Simulation summary

Calculations on MgLaLuO4 in Aem2 (at 2 GPa) with AM05 (remark: doubtful) yield a hole eff. mass (directional harmonic avg.) of 1.820 m0.

Calculations on MgHgGe2P4 in I-4 (-1.2% uniaxial strain along [001]) with WC yield a hole eff. mass (directional harmonic avg.) of 0.236 m0.

With PBEsol, we obtain for KNa4Br5 in Immm a hole eff. mass (directional harmonic avg.) of 1.054 m0, a polycrystalline shear modulus in the Voigt-Reuss-Hill approximation of 10.81 GPa, a VRH Young's modulus of 27.42 GPa, a νH of 0.268 and a polycrystalline longitudinal sound velocity of 3.290 km/s.

With SCAN, we obtain for cubic K2SnI6 (remark: doubtful: the gap is so narrow that the bands may be inverted) a hole eff. mass (directional harmonic avg.) of 0.865 m0.

With mBJ, we obtain for Cs3BiO4 in Imm2 (remark: doubtful) a hole eff. mass (directional harmonic avg.) of 5.234 m0.

With vdW-DF2, we obtain for CO2 in Pbcn (remark: doubtful) a hole eff. mass (directional harmonic avg.) of 2.671 m0.

Calculations on Lu2Cu2SrPbTe6 in Amm2 with PBEsol yield a hole eff. mass (directional harmonic avg.) of 0.665 m0.

With r2SCAN, we obtain for HfH2S2 in C2/m (on the lattice of HfH2Se2) (remark: doubtful) a hole eff. mass (directional harmonic avg.) of 0.429 m0.

Calculations on Sr2SOCl2 in C2 with r2SCAN+D3(BJ) (remark: doubtful) yield a hole eff. mass (directional harmonic avg.) of 1.998 m0.

With optB88-vdW, we obtain for SrBiO3 in P21/c (remark: doubtful) a hole eff. mass (directional harmonic avg.) of 0.962 m0.

Calculations on Bi2GeO5 in Cmc21 (-2% biaxial strain in the (100) plane) with PBEsol yield a hole eff. mass (directional harmonic avg.) of 1.831 m0, a strain-induced change in total energy of 4.610 meV atom⁻¹ and an average in-plane stress (tensile positive) of -2.362 GPa.

With PBEsol, we obtain for Cd2Sn2SiO8 in C2/m (at 7.5 GPa) (remark: doubtful) a hole eff. mass (directional harmonic avg.) of 1.735 m0.